Simulation summary

When InGaZnO₄ (space group R3m) doped with 3.1×10²¹ cm⁻³ Ti on 25% of the Zn sites (crystal with separate Ga and Zn layers, neutral dopants in a periodic supercell, undoped r2SCAN lattice parameters, Cs site symmetry, without SOC) is calculated with TASK on r²SCAN geometries (remark: not checked against measurements; another form is close in energy, and other methods may prefer it; the band is ill-defined, so it's taken as rigid; dopant states pin the Fermi level, so the carrier count is an estimate), the EF − EC is 1.774 eV.